Compound	Symmetry	Case	Method	Result	experiment
CsGaO2	Fd-3m	at 10 GPa	DFT (r2SCAN)	cell parameter a 8.184 Å; ρ 5.685 g/cm^3; mean NN distance 2.177 Å; minimum distance from Cs to its nearest neighbors 3.393 Å; longest Cs–X distance (X = first-shell neighbor) 3.544 Å; relative change in volume ΔV/V0 -8.607 %	-
orthorhombic ZrTa₃Si₄	#25	-	DFT (PBEsol)	average volume per atom 16 Å³/atom	-
cubic diamond (carbon)	-	pressurized to 6 GPa	SCC-DFTB (tight binding)	hole effective mass (harmonic mean over directions) 0.437 m_e	C (diamond, Fd-3m) at ambient pressure: hole mass = 1.1 m_e (300 K)
monoclinic Ag₂Fe₂B₂O₇	#9	-	PBE+U	average volume per atom 15 Å³/atom	-